Simulation summary

r2SCAN+rVV10 run on triclinic ReGe5N6O3 in P1, triclinic, middle dopant–dopant configuration finished: net spin magnetization integrated over the cell = 2 μ_B, largest atomic spin magnetic moment = 0.446 μ_B
DFT (r2SCAN) run on chalcopyrite CdGeP2 in I-42d, Co substituting for Ge, 1 in 8 finished: net spin magnetization integrated over the cell = 1 μ_B, largest atomic spin magnetic moment = 1.008 μ_B
SCAN+rVV10 run on davemaoite (calcium metasilicate) in Pm-3m, cubic, Mo incorporated on the Si sublattice (Mo_Si), 1 in every 8 substituted finished: net spin magnetization integrated over the cell = 2 μ_B
DFT (r2SCAN) run on FrRbMnF6 in F-43m, neutral Rb-on-Fr antisite, 36-atom cell finished: net spin magnetization integrated over the cell = 12 μ_B, largest atomic spin magnetic moment = 2.576 μ_B